With r2SCAN + SOC, we obtain for p-type carriers in NaORb (P4/nmm) a Seebeck coefficient at 900 K and a carrier concentration of 1e+18 cm⁻³ of 917 uV/K, a Seebeck coefficient at 900 K and a carrier concentration of 1e+19 cm⁻³ of 719 uV/K, a Seebeck coefficient at 900 K and a carrier concentration of 1e+20 cm⁻³ of 521 uV/K and a Seebeck coefficient at 900 K and a carrier concentration of 1e+21 cm⁻³ of 324 uV/K.